Calculated properties

HF2⁻ attack with Si–N bond breaking at the Si(OH)2-NH site of a Si(OH)2NH(SiH2NH) ring cluster representing silicon nitride in aqueous medium, with 3 extra explicit water molecules and 1 M etchant, via an associative route | DLPNO-CCSD(T)/CBS//B3LYP-D4 plus ωB97M-V/SMD solvation (remark: this method missed its lab check; the change with temperature is unreliable; ωB97M-V's Si-N barriers are far below those from measured etch rates) | log10 of the Eyring rate constant per bond (s⁻¹) at 80 °C and 1 M etchant: 4.2
hydrolytic Si–O bond scission of SiF3-OH by H3O⁺ in aqueous acid, with 3 extra explicit water molecules and 1 M etchant, via an associative route | DLPNO-CCSD(T)/CBS//B3LYP-D4 plus ωB97M-V/SMD solvation (remark: this method missed its lab check; the change with temperature is unreliable; probably too high, as the hydronium must stay beside the bond) | log10 of the Eyring rate constant per bond (s⁻¹) at 80 °C and 1 M etchant: -1.2 | log10 of the Eyring rate constant per bond (s⁻¹) at 160 °C and 1 M etchant: -0.7
HF2⁻-mediated Si–Ge bond scission in the SiGe model cluster Si(GeH3)F2-GeH3 in water, with 3 extra explicit water molecules and 1 M etchant, via an associative route | ωB97M-V/C-PCM//B3LYP-D4 (remark: this method missed its lab check; the change with temperature is unreliable; B3LYP-D4 and ωB97M-V disagree, so the saddle may be misplaced; ωB97M-V's barriers for Ge and SiGe are far above those from measured etch rates) | log10 of the Eyring rate constant per bond (s⁻¹) at 80 °C and 1 M etchant: 5.0
aqueous cleavage of the Si-H bond of Si(SiH3)(PH2)(OH)-H (a cluster model of silicon with phosphorus) by HF2⁻, with 3 extra explicit water molecules and 1 M etchant, via an associative route | DLPNO-CCSD(T)/CBS//B3LYP-D4 plus ωB97M-V/SMD solvation (remark: this method missed its lab check; the change with temperature is unreliable) | log10 of the Eyring rate constant per bond (s⁻¹) at 80 °C and 1 M etchant: 1.9
aqueous cleavage of the Si-H bond of Si(OSiH3)(SiH3)2-H (a cluster model of silicon's native oxide) by F⁻, with 3 extra explicit water molecules and 1 M etchant, via an associative route | PBE0-D3(BJ)/SMD//B3LYP-D4 (remark: this method missed its lab check; the change with temperature is unreliable) | log10 of the Eyring rate constant per bond (s⁻¹) at 80 °C and 1 M etchant: -0.8
the aqueous cleavage of the Ge-Si bond of GeH2(SiH3)-SiH3 (a cluster model of SiGe) by F⁻, 3 further explicit waters, etchant at 1 mol/L, direct path with no adduct | ωB97M-V/C-PCM//B3LYP-D4 (remark: this method missed its lab check; the change with temperature is unreliable; ωB97M-V's barriers for Ge and SiGe are far above those from measured etch rates) | log10 of the Eyring rate constant per bond (s⁻¹) at 80 °C and 1 M etchant: -12.9
breaking of the Si-N bond by F⁻(aq) in silicon nitride modeled as the cluster Si(NH2)2F-NH2, with 3 extra explicit water molecules and 1 M etchant, via an associative route | DLPNO-CCSD(T)/CBS//B3LYP-D4 plus ωB97M-V/SMD solvation (remark: this method missed its lab check; the change with temperature is unreliable; ωB97M-V's Si-N barriers are far below those from measured etch rates) | log10 of the Eyring rate constant per bond (s⁻¹) at 80 °C and 1 M etchant: -0.8
cleavage of the Si–O bond in Si(OSiH3)(CH3)2-OSiH3, a molecular model of low-k organosilicate glass, by aqueous HF + H3O⁺, 3 extra explicit H2O, [preassociated etchant] = 1 M, direct route, no adduct | ωB97M-V/C-PCM//B3LYP-D4 (remark: this method missed its lab check; the change with temperature is unreliable) | base-10 logarithm of the per-bond Eyring rate in s⁻¹ at 80 °C and a pre-associated etchant concentration of 1 mol L⁻¹: -1.7
the aqueous cleavage of the Y-O bond of Y(OH)2(H2O)-OY(OH)2(H2O) (a cluster model of Y2O3) by HF, 3 further explicit waters, etchant at 1 mol/L, a path on which the metal first binds the new group | ωB97M-V/C-PCM//B3LYP-D4 (remark: this method missed its lab check; the change with temperature is unreliable; the metal has fewer neighbors than in many solids, so may react far more easily than its film; the metal may hold too few waters; ωB97M-V's barriers on metals are below measured ones; forms with a further bridge, which can be much lower, were left out) | log10 of the Eyring rate constant per bond (s⁻¹) at 80 °C and 1 M etchant: 2.8
Si(OH)F-Si bond cleavage on model Si(100) (edge of a Si10 cage, H caps, etchant: HF2⁻, solvent: water), with 3 extra explicit water molecules and 1 M etchant, via an associative route | ωB97M-V/C-PCM//B3LYP-D4 (remark: this method missed its lab check; the change with temperature is unreliable) | log10 of the Eyring rate constant per bond (s⁻¹) at 80 °C and 1 M etchant: 7.3
the aqueous cleavage of the Si-Sb bond of SiH2(OH)-SbH2 (a cluster model of antimony-doped silicon) by HF, 3 further explicit waters, etchant at 1 mol/L, associative path | ωB97M-V/C-PCM//B3LYP-D4 (remark: this method missed its lab check; the change with temperature is unreliable) | log10 of the Eyring rate constant per bond (s⁻¹) at 80 °C and 1 M etchant: 2.3
aqueous cleavage of the Si-O bond of Si(OH)3-OPO(OH)2 (a cluster model of phosphosilicate glass) by HF with H3O⁺, 1 M pre-complexed etchant, +3 explicit H2O, associative route | DLPNO-CCSD(T)/CBS//B3LYP-D4 plus ωB97M-V/SMD solvation (remark: this method missed its lab check; the change with temperature is unreliable) | base-10 logarithm of the per-bond Eyring rate in s⁻¹ at 80 °C and a pre-associated etchant concentration of 1 mol L⁻¹: 5.2
rupture of the Si–N linkage of Si(NH2)3-NHSiH3, a molecular model of silicon nitride, by HF together with acetic acid in aqueous medium, 1 M pre-complexed etchant, +3 explicit H2O, associative route | LC-ωPBE-D3(BJ)/SMD//B3LYP-D4 (remark: this method missed its lab check; the change with temperature is unreliable; probably overstates the barrier, as another protonated group would leave first; ωB97M-V's Si-N barriers are far below those from measured etch rates) | base-10 logarithm of the per-bond Eyring rate in s⁻¹ at 80 °C and a pre-associated etchant concentration of 1 mol L⁻¹: 7.6
aqueous cleavage of the Si-H bond of Si(SiH3)(PH2)(OH)-H (a cluster model of silicon with phosphorus) by OH⁻, with 3 extra explicit water molecules and 1 M etchant, via an associative route | r2SCAN-D4/SMD//B3LYP-D4 (remark: this method missed its lab check; the change with temperature is unreliable) | log10 of the Eyring rate constant per bond (s⁻¹) at 80 °C and 1 M etchant: 4.4
reaction Si(SiH3)F2-SiH3 + F⁻ (Si-Si cleavage, aqueous, Si cluster model), with 3 extra explicit water molecules and 1 M etchant, via an associative route | LC-ωPBE-D3(BJ)/SMD//B3LYP-D4 (remark: this method missed its lab check; the change with temperature is unreliable) | log10 of the Eyring rate constant per bond (s⁻¹) at 80 °C and 1 M etchant: 0.5
Si(NH2)2F-NHSiH3 + H2O reaction in aqueous solution (H2PO4⁻-assisted Si–N cleavage, silicon nitride cluster model), with 3 extra explicit water molecules and 1 M etchant, via an associative route | PBE0-D3(BJ)/SMD//B3LYP-D4 (remark: this method missed its lab check; the change with temperature is unreliable; ωB97M-V's Si-N barriers are far below those from measured etch rates) | log10 of the Eyring rate constant per bond (s⁻¹) at 80 °C and 1 M etchant: 6.2 | log10 of the Eyring rate constant per bond (s⁻¹) at 160 °C and 1 M etchant: 5.5
the aqueous oxidation of the Si-Si bond of Si(SiH3)(OH)2-SiH3 (a cluster model of silicon) by H2O2 with HF, 3 further explicit waters, etchant at 1 mol/L, its parts already together, multistep oxidation | r2SCAN-D4/SMD//B3LYP-D4 (remark: this method missed its lab check; the change with temperature is unreliable) | base-10 logarithm of the per-bond Eyring rate in s⁻¹ at 80 °C and a pre-associated etchant concentration of 1 mol L⁻¹: 2.3
the aqueous oxidation of the Si-H bond of Si(GeH3)(SiH3)2-H (a cluster model of SiGe) by HO2⁻, 3 further explicit waters, etchant at 1 mol/L, multistep oxidation | ωB97M-V/C-PCM//B3LYP-D4 (remark: this method missed its lab check; the change with temperature is unreliable; probably too high, as this functional overestimates saddles with a long O-O bond) | log10 of the Eyring rate constant per bond (s⁻¹) at 80 °C and 1 M etchant: -1.3
Ge–Sn bond cleavage in GeH3-SnH3 (a cluster model of GeSn) by HF in aqueous solution, 3 extra explicit H2O, [etchant] = 1 M, direct route, no adduct | r2SCAN-D4/SMD//B3LYP-D4 (remark: this method missed its lab check; the change with temperature is unreliable) | log10 of the Eyring rate constant per bond (s⁻¹) at 80 °C and 1 M etchant: -8.0
Ge–Ge bond cleavage in the SiGe cluster model Ge(SiH3)2(OH)-GeH3 by HF2⁻ in aqueous solution, 3 extra explicit H2O, [etchant] = 1 M, direct route, no adduct | ωB97M-V/C-PCM//B3LYP-D4 (remark: this method missed its lab check; the change with temperature is unreliable; ωB97M-V's barriers for Ge and SiGe are far above those from measured etch rates) | log10 of the Eyring rate constant per bond (s⁻¹) at 80 °C and 1 M etchant: -8.9
hydrolysis of the Si–Sn bond in the SiGeSn cluster model SiH2(OH)-SnH3 by H2O in aqueous solution, direct pathway with no adduct intermediate, in pure water, 3 extra water molecules treated explicitly | PBE0-D3(BJ)/SMD//B3LYP-D4 (remark: this method missed its lab check; the change with temperature is unreliable) | log10 of the reaction rate per bond in 1/s from the Eyring equation for pure water at 80 °C: 3.4 | log10 of the reaction rate per bond in 1/s from the Eyring equation for pure water at 160 °C: 3.7
Ge-Si bond breaking by F⁻(aq) in SiGe modeled as a GeH(OH)2-SiH3 cluster, with 3 extra explicit water molecules and 1 M etchant, via an associative route | r2SCAN-D4/SMD//B3LYP-D4 (remark: this method missed its lab check; the change with temperature is unreliable; ωB97M-V's barriers for Ge and SiGe are far above those from measured etch rates) | log10 of the Eyring rate constant per bond (s⁻¹) at 80 °C and 1 M etchant: -7.1
aqueous cleavage of the Si-O bond of Si(CH2NH2)(OH)2-OSiH3 (a cluster model of a low-k film or a silane's monolayer) by HF, with 3 extra explicit water molecules and 1 M etchant, via an associative route | ωB97M-V/C-PCM//B3LYP-D4 (remark: this method missed its lab check; the change with temperature is unreliable) | log10 of the Eyring rate constant per bond (s⁻¹) at 80 °C and 1 M etchant: 5.7
Si-O cleavage in Si(OH)3-OPO(OH)2 (cluster model of PSG, etchant: HF, solvent: water), with 3 extra explicit water molecules and 1 M etchant, via an associative route | PBE0-D3(BJ)/SMD//B3LYP-D4 (remark: this method missed its lab check; the change with temperature is unreliable) | log10 of the Eyring rate constant per bond (s⁻¹) at 80 °C and 1 M etchant: 6.7